First-principles data

| Compound | Case | Method | Remark | Log10 of the rate constant of crossing the barrier in s⁻¹ (from the adsorbed state, 1000 °C) |
|---|---|---|---|---|
| otherwise saturated Cl/Si(001)-(2×1) surface | reaction SiH3Cl(g) → SiH2Cl* + H* (dissociative adsorption) at the two atoms of one dimer (bare Si and bare Si), periodic cell with a 2.36 nm² cross section | transition-state theory on r2SCAN+rVV10 | this method missed its lab check on barriers | 12.1 |